Formula & Symmetry & Case & Method & Remark & Result \\
\hline
AgGeSiAs$_{3}$ & #1 & - & SG4 & - & DOS near E$_{F}$ (about ±0.4 eV) 0.188 states/eV per atom \\
Pd$_{3}$PtAg$_{2}$Ga$_{2}$ & #107 & - & AM05 & - & DOS near E$_{F}$ (about ±0.4 eV) 0.286 states/eV per atom \\
Ti$_{3}$Ag & #194 & - & r²SCAN & - & DOS near E$_{F}$ (about ±0.4 eV) 1.367 states/eV per atom; frequency of the highest optical mode at Γ in the computed cell 267.4 1/cm \\
AuPbSb & F-43m & - & PBEsol & doubtful & DOS near E$_{F}$ (about ±0.4 eV) 0.320 states/eV per atom \\
TaAgPd & #40 & - & LDA & - & DOS near E$_{F}$ (about ±0.4 eV) 0.531 states/eV per atom \\
SnGePb & P3m1 & - & LDA & - & DOS near E$_{F}$ (about ±0.4 eV) 0.210 states/eV per atom \\
Sn$_{2}$SiC & #8 & - & r²SCAN & - & DOS near E$_{F}$ (about ±0.4 eV) 0.124 states/eV per atom; frequency of the highest optical mode at Γ in the computed cell 544.5 1/cm \\
Pt$_{3}$Au$_{6}$ZnHg$_{2}$ & #35 & -1% biaxial strain in the (100) plane & HSE06 & - & DOS near E$_{F}$ (about ±0.4 eV) 0.247 states/eV per atom; ⟨σ$_{∥}$⟩ (tension positive) -1.252 GPa \\